Computed values

Task: estimate the r2SCAN result for Rb2HgSnSe4 (I-42m, #121).
Answer: electronic contribution to the dielectric constant 5.41, lowest optic-mode frequency ω_opt,min 36 cm-1, frequency of the highest optical mode at the Γ point (LO–TO splitting included) 250 cm-1, highest principal index of refraction 2.62 and ⟨Z*⟩(Sn) 2.74 e

Q: What does derived from r2SCAN and from Eliashberg theory (on PBEsol's linear response) give for cubic ZrN?
A: The thermodynamic critical magnetic field at 0 K is 87 mT.

Task: estimate the r2SCAN+D4 result for YBiCI2 (P3m1, #156).
Answer: atomic volume 27.9 Å^3/atom

Q: What does r2SCAN give for NaTlSe (P4/nmm, #129)?
A: The effective electron mass mn* in the direction of lowest mass is 0.26 m_e, the effective electron mass mn* in the direction of largest mass is 0.28 m_e, the electron effective mass for density of states calculations is 0.68 m_e, the energy of the next band above the CBM at the same k-point, relative to the CBM is 0.72 eV, the minimum energy separation to the next conduction band for states near the CBM is 0.27 eV and the smallest principal effective mass of holes is 0.69 m_e.

Q: What does r2SCAN give for CeNiSn (F-43m)?
A: The total magnetic moment per atom is 0.00 Bohr magnetons per atom.

Q: What does r2SCAN give for CeIrSb (P3m1, #156)?
A: The formation energy from the elements is -0.88 eV/atom.

Task: estimate the r2SCAN result for Li2PtAg2 (R-3m).
Answer: theoretical density 9.22 g/cm³, energy relative to competing phases 49 meV per atom, cohesive energy of the solid 3.21 eV/atom and DOS at the Fermi level 0.29 per eV per atom

Task: estimate the r2SCAN+rVV10, from the optical spectrum result for Cs2TiNiH6 (P4/mmm).
Answer: Drude plasma energy ħω_p 3.14 eV